DFT results

interstitial H in amorphous In-Hf oxide (In:Hf = 5:1) (155-atom sample no. 3) was studied in HSE06 (remark: a learned potential made the glass; the activation energy is too high, to judge by measurements on In-Ga-Zn oxides), where its minimax barrier for long-range diffusion starting at the lowest-energy site, charge state +1 equals 1.26 eV. Within HSE06 on r2SCAN geometries, a Zn atom (with a share of the trapped electrons; neighbours O at 1.98, 2.01 and 2.09 Å; nearest metal Ga at 2.46 Å; 1.54 Å from the defect) at an O vacancy (charge 0; the missing O was bonded to 1 Ga and 2 Zn; nearest metals Ga at 1.5 Å, Zn at 1.5 Å, Zn at 1.9 Å, Ga at 3.0 Å and Zn at 3.3 Å) in amorphous ternary oxide containing gallium and zinc in a mole ratio of 1 to 2 (remark: such values missed their lab check; a learned potential made the glass) is found to have a ⁶⁷Zn C_Q of 21.3 MHz and an asymmetry parameter η of the electric field gradient tensor of 0.59. Interstitial O at the Si core of the basal 90° Shockley partial in SiC [P6_3mc] (4H polytype, Burgers vector 1/3⟨1-100⟩, line along ⟨11-20⟩, glide plane (0001), core structure: glide set, with the double-period reconstruction, one defect per 12.3 Å of line) was studied in dielectric-dependent r2SCAN hybrid on r2SCAN geometries (remark: the same calculation in r2SCAN missed its lab check in Si), where its dislocation binding energy of the defect with charge 0, positive if attractive equals 3.48 eV. A niobium dopant on a titanium site in TiB2 [P6/mmm] (rich limits set by the pure elements or spontaneous vacancies, ignoring other compounds) was studied in PBEsol on r2SCAN geometries (remark: not checked against measurements; may not be converged with the cell's size), where its Nb impurity formation energy in the Ti-rich limit, referenced to bulk Nb equals 0.76 eV and its Nb impurity formation energy in the B-rich limit, referenced to bulk Nb equals -2.63 eV. A scandium dopant on a germanium site in Ge4Se3S [P-1] (an ordered alloy, on the 2i site with 1 S + 2 Se neighbours at a mean 2.53 Å) was studied in HSE06 (remark: this method missed its lab check on levels), where its spectral width of the emission at T = 300 K (h⁺ capture, initial q = 0) equals 0.23 eV. Within HSE06 on r2SCAN geometries, an O atom (neighbours Ga at 1.85 Å (which has 3 O), Ga at 1.87 Å (4 O), Zn at 1.94 Å (4 O); 2.4 Å from the defect) at an O vacancy with one H 3.2 Å away (charge 0; as H on metal; the missing O was bonded to 2 Ga and 1 Zn; the metals nearest to the vacant site are Ga at 1.6 Å, Zn at 1.7 Å, Zn at 2.6 Å, Ga at 3.1 Å and Ga at 3.2 Å) in amorphous Ga-Zn oxide (Ga:Zn = 1:1) (remark: not checked against measurements; a learned potential made the glass; this form is never the stable one in HSE06) is found to have a contact hyperfine parameter for O-17 of -17.4 MHz, a ¹⁷O hyperfine coupling Axx (smallest-magnitude principal value) of -9.5 MHz, a ¹⁷O hyperfine principal value (intermediate in magnitude) of -9.9 MHz and a ¹⁷O hyperfine principal value (largest in magnitude) of -32.8 MHz. the reaction SiHCl3* → SiCl3* + H* on Si-terminated MnP-type RhSi(011) (axes b < a < c) precovered with 12.6 Si per nm² (1.58 nm² cell) was studied in harmonic transition-state theory on RPBE//rev-vdW-DF2 (remark: the search may have missed a lower arrangement of the layer; may be too fast, as any rise to the separated fragments isn't counted; the reactant is unbound in this method, so this means little), where its log10 of the forward rate coefficient in s⁻¹ at 200 °C equals 7.3, its log10 of the forward rate coefficient in s⁻¹ at 300 °C equals 8.1 and its log10 of the forward rate coefficient in s⁻¹ at 400 °C equals 8.7. I trapped at a vacancy of Si in IrSi [Pnma] (I next to 6 Ir and 4 Si, including the vacancy's formation, I taken from I2 gas, removed Si referred to the pure element) was studied in RPBE on rescaled r2SCAN geometries (remark: not checked against measurements), where its solution energy without ZPE correction equals 4.24 eV and its impurity solution energy after r2SCAN zero-point correction equals 4.27 eV.